First-principles data

## GaInSb2 (space group P3m1, #156), neutral Sb on the In site, 36-atom simulation cell
PBEsol results
remark: doubtful
net spin magnetisation per cell: 0.239 μ_B
largest local spin magnetic moment μ_spin: 0.028 μ_B

## Al4In4ScY3N12 (space group P3m1, #156), neutral vacancy on the In sublattice (site 1 of 2), 24-atom simulation cell
HSE03 results
remark: doubtful
net spin magnetisation per cell: 3 μ_B

## InGaN2 (space group Pmc21), neutral Ga vacancy, 32-atom cell
PBEsol results
net spin magnetisation per cell: 2.998 μ_B
largest local spin magnetic moment μ_spin: 0.441 μ_B

## rock-salt CdS (space group Fm-3m), Sb substituting for S, 1 in 16
PBE results
remark: doubtful: the moment doesn't fit the electron count, so bands are partly filled on this k-mesh
net spin magnetisation per cell: 0.756 μ_B
largest local spin magnetic moment μ_spin: 0.104 μ_B

## ZnHgCdS3 (space group P3m1, #156), neutral vacancy on the Zn sublattice (site 1 of 2), 36-atom simulation cell
PBE results
remark: doubtful: the moment doesn't fit the electron count, so bands are partly filled on this k-mesh
net spin magnetisation per cell: 1.546 μ_B
largest local spin magnetic moment μ_spin: 0.187 μ_B

## AlYO3 (space group R32, #155), Mg replacing Al, 1-in-8 replacement
r2SCAN+D3(BJ)-ATM results
net spin magnetisation per cell: 1 μ_B
largest local spin magnetic moment μ_spin: 0.097 μ_B

## LiH2N (space group Fddd, #70), Si replacing N, 12.5% Si substitution
LAK results
net spin magnetisation per cell: 1 μ_B
largest local spin magnetic moment μ_spin: 0.258 μ_B

## SnHfO4 (space group P-3m1, #164), N replacing O (next to 3 Sn), 1-in-16 replacement
PBEsol results
net spin magnetisation per cell: 1 μ_B
largest local spin magnetic moment μ_spin: 0.683 μ_B

## ZrHfO4 (space group P-4m2, #115), F replacing O (next to 2 Hf), 25% F substitution
PBE results
remark: doubtful
net spin magnetisation per cell: 0.102 μ_B
largest local spin magnetic moment μ_spin: 0.038 μ_B

## Hf2SnSiO8 (space group Imm2, #44), neutral vacancy on the Hf sublattice (site 1 of 2), 24-atom simulation cell
PBEsol results
remark: doubtful: the moment doesn't fit the electron count, so bands are partly filled on this k-mesh
net spin magnetisation per cell: 2.563 μ_B
largest local spin magnetic moment μ_spin: 0.432 μ_B

## rhombohedral CrCl3 (space group R-3), Mn substituting for Cr, 1 in 8
LDA results
net spin magnetisation per cell: 1 μ_B
largest local spin magnetic moment μ_spin: 3.433 μ_B

## HgKSb (space group P63/mmc, #194), neutral Hg on the Sb site, 24-atom simulation cell
PBE0 results
remark: doubtful
net spin magnetisation per cell: 0.500 μ_B
largest local spin magnetic moment μ_spin: 0.046 μ_B

## GeHfO4 (space group F-43m, #216), In replacing Hf, 1-in-4 replacement
r2SCAN+D3(BJ) results
net spin magnetisation per cell: 1 μ_B
largest local spin magnetic moment μ_spin: 0.186 μ_B

## Sn6Hf2PS15 (space group Cm, #8), far configuration
PBE results
net spin magnetisation per cell: 2 μ_B
largest local spin magnetic moment μ_spin: 0.544 μ_B
energy change ΔE on forming the pair from isolated defects: 0.229 eV

## zinc-blende InSb (space group F-43m), neutral Sb-on-In antisite, 32-atom cell
PBEsol results
remark: doubtful: the moment doesn't fit the electron count, so bands are partly filled on this k-mesh
net spin magnetisation per cell: 0.749 μ_B
largest local spin magnetic moment μ_spin: 0.057 μ_B

## TiHfO4 (space group P21, #4), Nb replacing Ti, 25% Nb substitution
PW91 results
net spin magnetisation per cell: 1 μ_B
largest local spin magnetic moment μ_spin: 0.331 μ_B

## AlSc3N4 (space group I4/mmm, #139), neutral vacancy on the Sc sublattice (site 2 of 2), 32-atom simulation cell
PBE results
remark: doubtful: the moment doesn't fit the electron count, so bands are partly filled on this k-mesh
net spin magnetisation per cell: 0.759 μ_B
largest local spin magnetic moment μ_spin: 0.061 μ_B

## ScNaCl4 (space group Pbcn, #60), Se replacing Cl (next to 1 Sc), 1-in-16 replacement
LDA results
net spin magnetisation per cell: 1.001 μ_B
largest local spin magnetic moment μ_spin: 0.482 μ_B

## BiLiF6 (space group R-3, #148), Sn replacing Bi, 1-in-4 replacement
PBE results
net spin magnetisation per cell: 1 μ_B
largest local spin magnetic moment μ_spin: 0.133 μ_B

## m-HfO2, neutral vacancy on the Hf sublattice, 24-atom simulation cell
PBE results
net spin magnetisation per cell: 4 μ_B
largest local spin magnetic moment μ_spin: 0.751 μ_B

## Ge2SiN4 (space group Pm, #6), neutral vacancy on the N sublattice (site 2 of 8), 42-atom simulation cell
r2SCAN+rVV10 results
net spin magnetisation per cell: 1 μ_B
largest local spin magnetic moment μ_spin: 0.107 μ_B

## Al2HgS4 (space group I41/amd, #141), Tl replacing Hg, 1-in-4 replacement
PBE+D3 results
remark: doubtful
net spin magnetisation per cell: 0.079 μ_B
largest local spin magnetic moment μ_spin: 0.013 μ_B

## GeO2 (space group Pa-3), neutral Ge vacancy, 24-atom cell
PBEsol results
net spin magnetisation per cell: 4 μ_B
largest local spin magnetic moment μ_spin: 0.445 μ_B

## NbKCl6 (space group P21, #4), Hf replacing Nb, 1-in-4 replacement
PBE+D3(BJ) results
remark: doubtful
net spin magnetisation per cell: 0.498 μ_B
largest local spin magnetic moment μ_spin: 0.064 μ_B